Computed values

Compound, Symmetry, Functional, Remark, "Energy of mixing ΔE_mix (reference states: Pt2AuCu5 and Pt2AuPd5, both in space group I4/mmm) [meV atom⁻¹]"
monoclinic Pt2AuCu2Pd3, C2/m, r2SCAN, doubtful, -4.902